Formula  Space group  System  Theory  Remark  Lowest optical phonon at the zone centre (negative if imaginary) [cm⁻¹]
Hf$_4$Nb$_4$AlIn  Cmmm  -  r²SCAN  -  68.59
trigonal Zr3SSeTe4  P3m1  -  r²SCAN+rVV10  -  19.14
CuRh$_2$Zn  I$\bar{4}$m2  -  SevenNet-0 (machine-learned potential)  -  137.8
Ti3PtS4Se2Te2  P1  on the lattice of Sn3PtS4Se2Te2  r²SCAN+D3(BJ)  doubtful: a control may not isolate what it is meant to, or may not be quite as described  34.89